Q: What does r²SCAN+rVV10 give for Ru2BeGe [Fm-3m, cubic]?
A: The shear modulus is 117 GPa and the Young's modulus is 304 GPa.

Task: estimate the r²SCAN result for BaTi(PO4)2 [P-3m1].
Answer: formation energy -2.95 eV per atom

Q: What does r²SCAN give for SrMg5Hg2 [Immm, orthorhombic]?
A: The volume is 25.0 Å³ per atom.

Experimentally, BAsO4 (I-4) has a density of 3.64 g/cm³ (tetragonal, 298 K).
Task: estimate the r²SCAN result for cristobalite-type BAsO4.
Answer: density 3.63 g/cm³, energy above competing phases -50 meV/atom and cohesive energy 5.18 eV/atom

Q: What does r²SCAN give for spinel Y2MgS4?
A: The net magnetic moment is 0.00 μB per atom.

Q: What does r²SCAN give for MnRh2O4 [Fd-3m, cubic]?
A: The net magnetic moment is 0.00 μB per atom.

Task: estimate the r²SCAN result for Sr6Rh5O15 [R32].
Answer: density 6.03 g/cm³, energy above competing phases -11 meV/atom and cohesive energy 5.08 eV/atom

Task: estimate the r²SCAN result for Co2Si [Pnma].
Answer: lead of the best altermagnetic order over the best other -55.1 meV per magnetic atom

Task: estimate the r²SCAN+DMFT at 600 K result for MgNiSnO4 [Imma, orthorhombic].
Answer: magnetic ions' share of the states at the poorer edge of the gap by DMFT, taken as 0 if there is no gap or a wide band sets it 0.00 %

Q: What does PBEsol+DMFT at 600 K, paramagnetic give for Sr2Ru2O7 [Fd-3m, cubic]?
A: The largest instantaneous local moment along one axis by DMFT is 2.53 μB, the paramagnet's largest lasting local moment along one axis by DMFT is 2.15 μB and the gap of the paramagnet by DMFT is 0.0 eV.

Q: What does HSE give for Hg2Cd2ZnSe5 [I-4m2, tetragonal]?
A: The calculated band gap is 0.78 eV.

Q: What does rev-vdW-DF2 give for Si2Se [Cmcm]?
A: The volume is 22.9 Å³ per atom.

Task: estimate the HSE result for weberite Ca2Sb2O7.
Answer: calculated least direct gap 4.05 eV

Q: What does r²SCAN+U+rVV10 give for orthorhombic CuGeO3 [Pmma]?
A: The shear modulus is 35 GPa and the Young's modulus is 89 GPa.

Task: estimate the r²SCAN+U result for BaMn2Fe4O11 [Cc, monoclinic].
Answer: bulk modulus 167 GPa

Task: estimate the r²SCAN result for LaHgGa [P63mc, hexagonal].
Answer: formation energy -0.68 eV per atom

Q: What does r²SCAN+rVV10 give for the (-111) surface of LiMoS2 [P-1] (remark: perhaps lowered by a distortion)?
A: The surface energy is 0.77 J/m².

Task: estimate the r²SCAN result for Ba2CrO5 [C2/m].
Answer: density 4.65 g/cm³, energy above competing phases 8 meV/atom and cohesive energy 5.32 eV/atom

Task: estimate the HSE result for SnGe7Te8 [Fm-3m, cubic].
Answer: calculated band gap 0.00 eV

Task: estimate the r²SCAN result for the (01-18) surface of MgHgTe2 [R3m].
Answer: surface energy 0.26 J/m²

Task: estimate the r²SCAN's bands and phonons, by Fröhlich's formula result for CaBe2P2 [P-3m1, trigonal].
Answer: Fröhlich coupling α of the more strongly coupled carrier, with r2SCAN's phonons 0.7

Q: What does r²SCAN give for Cu2V2O7 [Fdd2, orthorhombic]?
A: The formation energy is -1.88 eV per atom.

Q: What does r²SCAN give for Hf3SnO8 [P2, monoclinic]?
A: The net magnetic moment is 0.00 μB per atom.

Task: estimate the r²SCAN+rVV10 result for cubic K2TeBr6 [Fm-3m, cubic].
Answer: density 3.80 g/cm³, energy above competing phases 23 meV/atom and cohesive energy 2.60 eV/atom